First-principles data

| Crystal | Case | Functional | Nearest-neighbour P–N distance, charge state +2 [Å] | P displacement from the ideal lattice site, charge state +2 [Å] | Nearest-neighbour P–N distance, charge state +1 [Å] | P displacement from the ideal lattice site, charge state +1 [Å] | Nearest-neighbour P–N distance, charge state 0 [Å] | P displacement from the ideal lattice site, charge state 0 [Å] |
|---|---|---|---|---|---|---|---|---|
| c-boron nitride | P substituting for B | r²SCAN | 1.61 | 0.00 | 1.64 | 0.20 | 1.64 | 0.33 |